First-principles data

According to r2SCAN+U, MnCrTi(PO$_{4}$)$_{3}$ (No. 161) has a minimum phosphorus–oxygen bond distance d$_{min}$ of 1.50 Å, a minimum titanium–oxygen bond distance d$_{min}$ of 1.87 Å, a minimum chromium–oxygen bond distance d$_{min}$ of 1.93 Å and a minimum manganese–oxygen bond distance d$_{min}$ of 2.21 Å.
At the DFT-r2SCAN level, PdPtSb$_{4}$ (No. 14) shows a R at λ = 450 nm of 60 %, a R at λ = 550 nm of 60 %, a R at λ = 633 nm of 60 % and a R at λ = 650 nm of 59 %.
At the DFT-r2SCAN level, U2TiS5 (Pnma) shows a Fermi-level DOS projected onto U 6d orbitals (per eV per U atom) of 0.067, a Fermi-level DOS projected onto U 5f orbitals (per eV per U atom) of 0.52, a Fermi-level DOS projected onto Ti 3d orbitals (per eV per Ti atom) of 0.47 and a Fermi-level DOS projected onto S 3p orbitals (per eV per S atom) of 0.028.
At the DFT-r2SCAN level, Ba$_{2}$ZnGa$_{4}$Ge$_{3}$ (No. 115) shows a bare Drude plasma energy of 4.64 eV, a lowest bare plasma energy over all polarisations of 1.22 eV, a first (lowest) plasmon energy of 12.35 eV, a Q$_{LSP}$ (−ε′/ε″) at 633 nm of 0.09, a solar energy absorption of an opaque layer of 39 % and a T$_{lum}$ (film thickness 10 nm) of 19 %.
At the DFT-r2SCAN level, La$_{6}$Sn$_{2}$CO (No. 225) shows a number of electrons in occupied 5d states per La atom of 2.0, a DOS-weighted average of E − E$_{F}$ over occupied La 5d states of -2.03 eV, a number of electrons in occupied 4f states per La atom of 0.2, a DOS-weighted average of E − E$_{F}$ over occupied La 4f states of -1.93 eV, a number of electrons in occupied 5s states per Sn atom of 1.4 and a DOS-weighted average of E − E$_{F}$ over occupied Sn 5s states of -7.24 eV.
According to DFT-r2SCAN, W$_{2}$RhPt$_{6}$ (No. 12) has a resistivity × MFP, worst axis of 18.4 ×10⁻¹⁶ Ω m².
At the r2SCAN+rVV10 level, Zr$_{2}$SbSe$_{2}$ (No. 166) shows an average Bader volume per Zr atom of 14.8 Å³, an average Bader volume per Sb atom of 32.0 Å³ and an average Bader volume per Se atom of 32.9 Å³.
At the DFT-r2SCAN level, ScMn$_{5}$Pt$_{6}$ (No. 65) shows an average Bader volume per Sc atom of 9.3 Å³, an average Bader volume per Mn atom of 10.5 Å³ and an average Bader volume per Pt atom of 20.0 Å³.